First-principles data

CoNi₃SiV₃ [No. 6]; GGA-PBEsol; volume 11.4 Å³ per atom